Ge2SeS (R3m), (10-17) surface by DFT-r2SCAN → surface formation energy 0.22 J/m²
chromium zirconium iodide CrZr$_6$I$_{12}$ (R$\bar{3}$, no. 148) by DFT-r2SCAN → bulk modulus B 14 GPa
Lu2NiB3C3Bi (R3) by DFT-r2SCAN → shear modulus 65 GPa, Young's modulus 162 GPa
scandium aluminum bromide ScAlBr$_6$ (R3, no. 146) by r2SCAN+rVV10 → bulk modulus B 18 GPa
CaV2O6 (Pmn21), (112) surface by DFT-r2SCAN (remark: may be polar) → surface formation energy 0.60 J/m²
Na$_5$(CN$_2$)$_2$(N$_3$) (I4/mmm, no. 139) by DFT-r2SCAN → high-frequency dielectric constant ε$_∞$ 2.70, lowest optical phonon frequency 95 cm^-1, highest zone-centre vibrational frequency including the LO shift 2215 cm^-1, Pekar factor 1/ε$_∞$ − 1/ε_0 0.220
bismuth zirconium telluride BiZr$_3$Te$_2$ (P$\bar{6}$2m, no. 189) by DFT-r2SCAN → shear modulus 62 GPa, Young's modulus 153 GPa
iron ruthenium phosphide FeRuP$_8$ (C2, no. 5), temperature: 300 by Boltzmann equation in PET-MAD, on a structure that the potential relaxed and DFT didn't → coherence (tunnelling) conductivity normalised to total κ$_L$ at 300 K (BTE, MLIP force constants) 0.26 %, proportion of heat-carrying phonon scattering due to 4-phonon interactions at 300 K (Peierls-Boltzmann equation, machine-learning force field) 2.4 %, phonon mean free path at 50% cumulative lattice thermal conductivity at 300 K (BTE, machine-learning potential) 95.5 nm, MLIP lattice thermal conductivity in the a direction at 300 K from the phonon BTE 36.22 W/m·K, κ$_{lat}$ along the b axis at 300 K from the phonon Boltzmann equation with a machine-learned potential 29.80 W/m·K, κ$_L$,c(300 K) from MLIP + phonon BTE 26.36 W/m·K
BeGaAsTe (Pmn2$_1$, no. 31) by DFT-r2SCAN → high-frequency dielectric constant ε$_∞$ 8.85
boron nitride (Amm2, no. 38) by DFT-r2SCAN → mass per unit volume 2.59 g/cm3, cohesive energy of the solid 6.71 eV per atom [observed: BN (phase not stated): density 2.25 g/cm³ (ceramic, 0 to 5% porosity), cohesive energy 308.48 kcal/mol, or 6.6885 eV per atom (single crystal, atomization enthalpy at 298.15 K)]
CsPt$_9$AgGeAs$_2$ (Amm2, no. 38) by DFT-r2SCAN → phonon-limited resistivity along the most conductive direction at 300 K 20.08 μΩ·cm, ρ$_{max}$/ρ$_{min}$ over crystal directions 22.01, r2SCAN electron-phonon resistivity at 77 K in the Ziman approximation 6.44 μΩ·cm, phonon-limited (1/ρ)(dρ/dT) at T = 300 K from r2SCAN 0.346 % per K, τ$_{Drude}$ (300 K, r2SCAN) 13.9 fs, r2SCAN plasma frequency 3.35 eV
HgGa$_2$SiAs$_4$ (I$\bar{4}$2m, no. 121), temperature: 300, grain: 50 by Boltzmann equation in r2SCAN+rVV10 → direction-averaged lattice contribution to the thermal conductivity at 300 K from Boltzmann transport theory at the r2SCAN level 7.18 W/m·K, lowest directional κ$_L$ at 300 K (r2SCAN, phonon BTE) 6.43 W/m·K, ratio of κ$_L$ in the most conductive direction to that in the least conductive at 300 K (Boltzmann transport, r²SCAN) 1.18, mean phonon Γ/ω at 300 K (r2SCAN BTE) 0.95 %, off-diagonal share of the lattice thermal conductivity at 300 K from r2SCAN Boltzmann transport 1.07 %, r²SCAN+rVV10 κ$_l$,avg at T = 300 K and grain size d = 50 nm 2.9 W/m·K